DFT results

Q: What does PBEsol give for Al6P5Sb(1 0 0) surface in No. 5 (17.7 Å thick film)?
A: The valence band maximum below the vacuum level is 5.32 eV.

Task: estimate the TM result for the (11-20) surface of BiGaTeO6 in P312 (5.2 Å film).
Answer: valence band maximum below the vacuum level 7.23 eV

Q: What does vdW-DF2 give for MgZn2S2Se(1 0 0) surface in No. 44 (11.7 Å thick film)?
A: The valence band maximum below the vacuum level is 6.20 eV.

Q: What does PBEsol give for Al2O3(10-10) surface in No. 194 (10.5 Å thick film)?
A: The valence band maximum below the vacuum level is 6.12 eV.